- reaction Zr(N(CH3)2)* + H* → Zr* + HN(CH3)2* on Al-terminated D023-ZrAl3(110): harmonic transition-state theory on optB88-vdW//rev-vdW-DF2 (remark: the same calculation in rev-vdW-DF2 missed its lab check on barriers) log10 k_fwd (s⁻¹ per site, unit coverages) at 200 °C -11.3, log10 k_fwd (s⁻¹ per site, unit coverages) at 300 °C -7.2, log10 k_fwd (s⁻¹ per site, unit coverages) at 400 °C -4.3, common logarithm of the rate constant of the back reaction in s⁻¹ per site, at 300 °C and unit coverages 1.0
- reaction Al(CH3CH(CH2)CH3)(hfac)* → Al(CH3CH(CH2)CH3)* + hfac* on Al/Cu-terminated θ-CuAl2(101), hfac: hexafluoroacetylacetonate: harmonic transition-state theory on rev-vdW-DF2 (remark: this method missed its lab check on barriers; the saddle has no imaginary mode on a rigid slab) log10 k_fwd (s⁻¹) at 200 °C -0.4, log10 k_fwd (s⁻¹) at 300 °C 2.0, log10 k_fwd (s⁻¹) at 400 °C 3.8
- SiHCl3* dissociating to SiCl3* + H* on Co/Si-terminated CoSi(100) at 3.2 Me-amd/nm², 1.56 nm² cell, Me-amd: N,N'-dimethylacetamidinate: harmonic transition-state theory on r2SCAN+rVV10//rev-vdW-DF2 (remark: the same calculation in rev-vdW-DF2 missed its lab check on clean surfaces' barriers; the layer has a lower arrangement that the search missed; a lower path may have been missed; the saddle is mainly another motion than the bond's breaking; the slab's lower magnetic state isn't used; may be too fast, as any rise to the separated fragments isn't counted) log10 k_fwd (s⁻¹) at 200 °C 6.5, log10 k_fwd (s⁻¹) at 300 °C 7.3, log10 k_fwd (s⁻¹) at 400 °C 7.9, log10(reaction probability per collision from the gas) at 300 °C, site blocking by the layer ignored -3.8
- reaction Ru(CH2CHCHCH2)(PhEt)* → Ru(CH2CHCHCH2)* + PhEt* on Ru(10-15) precovered with 5.9 NH per nm², 1.69 nm² cell, PhEt: ethylbenzene: harmonic transition-state theory on r2SCAN+rVV10//rev-vdW-DF2 (remark: the same calculation in rev-vdW-DF2 missed its lab check on clean surfaces' barriers; the layer rearranges into a higher form than its reference, and a lower one may exist; the barrier may be far too high, as the path may not begin at the reactant's lowest pose; the search may have missed a lower arrangement of the layer; may be too fast, as any rise to the separated fragments isn't counted) log10 k_fwd (s⁻¹) at 200 °C 1.9, log10 k_fwd (s⁻¹) at 300 °C 3.8, log10 k_fwd (s⁻¹) at 400 °C 5.2
- I-elimination step cyclo[CH(SiI)CHCHCHCH]* → cyclo[CH(Si)CHCHCHCH]* + I* on a CoSi2(110) slab with Co/Si termination: harmonic transition-state theory on r2SCAN+rVV10//rev-vdW-DF2 (remark: the same calculation in rev-vdW-DF2 missed its lab check on barriers) log10 k_fwd (s⁻¹) at 200 °C 11.2, log10 k_fwd (s⁻¹) at 300 °C 11.8, log10 k_fwd (s⁻¹) at 400 °C 12.2, common logarithm of the rate constant of the back reaction in s⁻¹ per site, at 300 °C and unit coverages 6.7
- the reaction OH* → H* + O* on Si-terminated HfSi(210) (axes b < c < a): harmonic transition-state theory on optB88-vdW//rev-vdW-DF2 (remark: the same calculation in rev-vdW-DF2 missed its lab check on barriers) log10 k_fwd (s⁻¹) at 200 °C 1.0, log10 k_fwd (s⁻¹) at 300 °C 2.9, log10 k_fwd (s⁻¹) at 400 °C 4.2, common logarithm of the rate constant of the back reaction in s⁻¹ per site, at 300 °C and unit coverages -2.9
- reaction Ru(acac)3* → Ru(CH3C(O)CC(CH3)O)(acac)2* + H* on Al-terminated RuAl(100) precovered with 11.2 H per nm², 1.61 nm² cell, acac: acetylacetonate: harmonic transition-state theory on r2SCAN+rVV10//rev-vdW-DF2 (remark: the same calculation in rev-vdW-DF2 missed its lab check on clean surfaces' barriers; the barrier may be far too high, as the path may not begin at the reactant's lowest pose; may be too fast, as any rise to the separated fragments isn't counted) log10 k_fwd (s⁻¹) at 200 °C -12.1, log10 k_fwd (s⁻¹) at 300 °C -8.1, log10 k_fwd (s⁻¹) at 400 °C -5.3
- Mo(CO)6* → Mo(CO)5* + CO* on silicon-terminated tetragonal MoSi2(112) with 4.8 preadsorbed CH3/nm², 1.65 nm² of surface per periodic cell: harmonic transition-state theory on RPBE//rev-vdW-DF2 (remark: the surface itself rearranges; the layer rearranges into a higher form than its reference, and a lower one may exist; may be too fast, as any rise to the separated fragments isn't counted; the reactant is unbound in this method, so this means little) log10 k_fwd (s⁻¹) at 200 °C -39.8, log10 k_fwd (s⁻¹) at 300 °C -31.0, log10 k_fwd (s⁻¹) at 400 °C -24.8
- reaction SiH4* → SiH3* + H* on Si-terminated NiSi2(111) precovered with 7.8 CO per nm², 1.15 nm² of surface per periodic cell: harmonic transition-state theory on r2SCAN+rVV10//rev-vdW-DF2 (remark: the same calculation in rev-vdW-DF2 missed its lab check on clean surfaces' barriers; the surface itself rearranges; the layer rearranges into a lower form than its reference; an adsorbed state may be short-lived; the layer has a lower arrangement that the search missed; counts from the reactant's rearranged layer; the top may be too high, as its layer is in a higher form than the reactant's; the layer is metastable; only an estimate, as no saddle converged) log10 k_fwd (s⁻¹) at 200 °C 4.3, log10 k_fwd (s⁻¹) at 300 °C 5.6, log10 k_fwd (s⁻¹) at 400 °C 6.6
- dissociation of adsorbed Rh(CH2CHCH2)(CO)2 into adsorbed Rh(CH2CHCH2)(CO) and CO on the Al/Rh-terminated RhAl(110) surface bearing 4.0 C2H5 per nm², 1.01 nm² of surface per periodic cell: harmonic transition-state theory on r2SCAN+rVV10//rev-vdW-DF2 (remark: the same calculation in rev-vdW-DF2 missed its lab check on clean surfaces' barriers; the layer rearranges into a higher form than its reference, and a lower one may exist; may be too fast, as any rise to the separated fragments isn't counted) log10 k_fwd (s⁻¹) at 200 °C 10.6, log10 k_fwd (s⁻¹) at 300 °C 11.0, log10 k_fwd (s⁻¹) at 400 °C 11.3
- SiHCl3* dissociating into SiHCl2* and Cl* on Ni/Si-terminated NiSi (111) precovered with 1.9 1-dimethylamino-2-propoxide per square nanometre, 1.54 nm² cell, dmap: 1-dimethylamino-2-propoxide: harmonic transition-state theory on rev-vdW-DF2 (remark: this method missed its lab check on clean surfaces' barriers; the layer has a lower arrangement that the search missed; the saddle is mainly another motion than the bond's breaking) log10 k_fwd (s⁻¹) at 200 °C 7.2, log10 k_fwd (s⁻¹) at 300 °C 7.9, log10 k_fwd (s⁻¹) at 400 °C 8.5, common logarithm of the rate constant of the back reaction in s⁻¹ per site, at 300 °C and unit coverages -5.3
- reaction Sc(Me-amd)Cp2* → ScCp2* + Me-amd* on Al/Sc-terminated Al3Sc(111) precovered with 2.5 CH3CH(CH2)CH3 per nm², 2.03 nm² cell, Me-amd: N,N'-dimethylacetamidinate: harmonic transition-state theory on RPBE//rev-vdW-DF2 (remark: the barrier may be far too high, as the path may not begin at the reactant's lowest pose; may be too fast, as any rise to the separated fragments isn't counted; the reactant is unbound in this method, so this means little) log10 k_fwd (s⁻¹) at 200 °C -28.5, log10 k_fwd (s⁻¹) at 300 °C -21.7, log10 k_fwd (s⁻¹) at 400 °C -17.0